crystal, symmetry, theory, result
Mn4As3P, Pmm2, r2SCAN, PDOS(EF) of manganese 3d orbitals per eV per atom of Mn 0.45; PDOS(EF) of arsenic 4s orbitals per eV per atom of As 0.026; PDOS(EF) of arsenic 4p orbitals per eV per atom of As 0.29; PDOS(EF) of phosphorus 3p orbitals per eV per atom of P 0.32
La2MnPd4Ge3, P-4m2, r2SCAN, electron occupation of the 5d subshell per lanthanum atom 2.1; centroid of the occupied La 5d PDOS (EF = 0) -2.40 eV; electron occupation of the 4f subshell per lanthanum atom 0.2; centroid of the occupied La 4f PDOS (EF = 0) -2.00 eV; electron occupation of the 3d subshell per manganese atom 5.4; centroid of the occupied Mn 3d PDOS (EF = 0) -3.50 eV